PBEsol run on tetragonal MgMnPd4Au2N2 (I4/mmm) (remark: not the ground state) finished: elastic modulus C13 = 122.1 GPa, elastic modulus C33 = 268.6 GPa, elastic modulus C44 = 53.33 GPa, largest on-site spin moment = 2.919 Bohr magnetons, ν_VRH = 0.375
MACE-MPA-0+D3(BJ) (machine-learned potential) run on rhombohedral As4Se3 (R-3m) finished: atomic volume = 22 Å^3/atom